DFT results

PBE+D3(BJ) predicts that MoTaS2Se2 [P-6m2, hexagonal] ((0001) in-plane biaxial strain of -2%) has an electronic density of states near the Fermi level (within about 0.2 eV) of 0.531 states/eV per atom, an E_strain of 12.51 meV/atom and a mean in-plane normal stress in the tension-positive convention of -5.065 GPa.
PBE+D3(BJ) gives PtSnTe4 [P3m1, trigonal] an electronic density of states near the Fermi level (within about 0.2 eV) of 0.445 states/eV per atom, a Hill shear modulus of 16.45 GPa, a polycrystalline Young's modulus (Hill) of 44.44 GPa, a C11 of 91.53 GPa, a C12 of 48.64 GPa and a C13 of 28.83 GPa.
LDA gives Zn2TeS [P4/mmm, tetragonal] an electronic density of states near the Fermi level (within about 0.2 eV) of 0.328 states/eV per atom and a Fermi velocity averaged over the Fermi surface of 5.669 10⁵ m/s.
PBEsol predicts that VTi2ZrC4 [Pmmm, orthorhombic] (-3.6% equibiaxial strain in (001), other strain components zero) has an electronic density of states near the Fermi level (within about 0.2 eV) of 0.294 states/eV per atom.
r2SCAN predicts that LiNiSe2S2 [P2/m, monoclinic] (in the NiCuSe2S2 lattice) has an electronic density of states near the Fermi level (within about 0.2 eV) of 0.481 states/eV per atom.
RPBE gives FeSrCO2 [P4/mmm, tetragonal] (-0.75% strain applied along the [001] axis) an electronic density of states near the Fermi level (within about 0.2 eV) of 0.334 states/eV per atom, a spin polarization near the Fermi level of -1.40 %, a max. atomic spin moment m_s of 2.222 Bohr magnetons, an E_strain of 0.759 meV/atom and a uniaxial stress (+ tensile, − compressive) of -2.330 GPa.
PBEsol predicts that Pb2Pd [I4/mcm, tetragonal] (-1.5% strain applied along the [001] axis) has an electronic density of states near the Fermi level (within about 0.2 eV) of 0.504 states/eV per atom.
PBEsol predicts that HfNb2MoN4 [P2/m] (+2% biaxial strain in the (001) plane) has an electronic density of states near the Fermi level (within about 0.2 eV) of 0.313 states/eV per atom, an E_strain of 16.18 meV/atom and a mean in-plane normal stress in the tension-positive convention of 11.81 GPa.
PBEsol gives W3Ta2C2N3 [P3m1, trigonal] ((0001) in-plane biaxial strain of +0.5%) an electronic density of states near the Fermi level (within about 0.2 eV) of 0.172 states/eV per atom, an E_strain of 1.278 meV/atom and a mean in-plane normal stress in the tension-positive convention of 4.165 GPa.
PBE+D3 gives ε-SnAg3 ((001) in-plane biaxial strain of +1.5%) an electronic density of states near the Fermi level (within about 0.2 eV) of 0.272 states/eV per atom.
r2SCAN gives TiZrSi2 [Pmm2, orthorhombic] (under 10 GPa pressure) an electronic density of states near the Fermi level (within about 0.2 eV) of 0.452 states/eV per atom.
PBE predicts that Al6TaTi [Cmmm, orthorhombic] ((001) in-plane biaxial strain of +3%) has an electronic density of states near the Fermi level (within about 0.2 eV) of 0.292 states/eV per atom.
rSCAN gives SiSn [Pmm2, orthorhombic] (remark: doubtful) an electronic density of states near the Fermi level (within about 0.2 eV) of 0.043 states/eV per atom.
PBE gives In2Cu2AuNi [P-6m2, hexagonal] an electronic density of states near the Fermi level (within about 0.2 eV) of 0.328 states/eV per atom.
PBE predicts that an atomically thin sheet of VWSSe3 (in the WMoSSe3 lattice) has an electronic density of states near the Fermi level (within about 0.2 eV) of 0.634 states/eV per atom.
PBEsol predicts that Sn2NiCuAg4 [Pm, monoclinic] ((001) in-plane biaxial strain of -2.4%) has an electronic density of states near the Fermi level (within about 0.2 eV) of 0.392 states/eV per atom.
r2SCAN predicts that TaSi2C3 [P3m1, trigonal] (+1% equibiaxial strain in (0001), other strain components zero) has an electronic density of states near the Fermi level (within about 0.2 eV) of 0.329 states/eV per atom.
RPBE predicts that SnAgNa [P6_3/mmc, hexagonal] has an electronic density of states near the Fermi level (within about 0.2 eV) of 0.391 states/eV per atom.
r²SCAN+rVV10 gives Zn3YC2 [P6/mmm, hexagonal] an electronic density of states near the Fermi level (within about 0.2 eV) of 0.388 states/eV per atom.
PBEsol predicts that hafnium monoboride (HfB) [Fm-3m, cubic] (in the HfC lattice) has an electronic density of states near the Fermi level (within about 0.2 eV) of 0.477 states/eV per atom and a Fermi velocity averaged over the Fermi surface of 7.406 10⁵ m/s.
RPBE gives LaAl2Ge2 [P-3m1] an electronic density of states near the Fermi level (within about 0.2 eV) of 0.363 states/eV per atom.
LDA gives Au4NCl [I-4m2, tetragonal] (under 8 GPa pressure) an electronic density of states near the Fermi level (within about 0.2 eV) of 0.198 states/eV per atom.
PBE gives TiZrN2 [R-3m, rhombohedral] (-2.4% strain applied along the [11-20] axis) an electronic density of states near the Fermi level (within about 0.2 eV) of 0.399 states/eV per atom, an E_strain of 7.478 meV/atom and a uniaxial stress (+ tensile, − compressive) of -9.199 GPa.
PW91 gives SnAu6Ge [Pmm2, orthorhombic] ((001) in-plane biaxial strain of -2.4%) an electronic density of states near the Fermi level (within about 0.2 eV) of 0.297 states/eV per atom.